orthorhombic CaHfO3 [Cmcm] by DFT (r2SCAN) → average Bader volume of Ca 12.2 Å^3, average Bader volume of Hf 9.7 Å^3, average Bader volume of O 14.1 Å^3
monoclinic Ag2Au3Ga2 [C2/m] by DFT (r2SCAN) → atomic volume 17 Å^3/atom
rhombohedral SrNiRhCu [R3m] by DFT (r2SCAN) → lightness (L*) 80, color coordinate a* -2, b* value 4, CIELAB chroma 4
Ta7Co6 μ phase by DFT (r2SCAN) → average Bader volume of Ta 15.1 Å^3, average Bader volume of Co 13.0 Å^3
monoclinic Ca3GdTi4O12 [Pm] by r2SCAN+U → 5d-projected electron count per Gd site in the occupied bands 1.2, centroid of the occupied Gd 5d PDOS (EF = 0) -6.00 eV, 4f-projected electron count per Gd site in the occupied bands 7.1, centroid of the occupied Gd 4f PDOS (EF = 0) -5.64 eV, 3d-projected electron count per Ti site in the occupied bands 2.0, centroid of the occupied Ti 3d PDOS (EF = 0) -5.97 eV
tetragonal Ti5TaSn2 [I4/mmm] by DFT (r2SCAN) → lightness (L*) 77, color coordinate a* -3, b* value 3, CIELAB chroma 4
orthorhombic Ca3La3Pt4 [Amm2] by DFT (r2SCAN) → lightness (L*) 72, color coordinate a* 4, b* value 5, CIELAB chroma 6
Li4Tb3ErS8 [R-3m] by DFT (r2SCAN) → hole effective mass in the ab plane 2.2 m₀, c-axis hole effective mass 0.45 m₀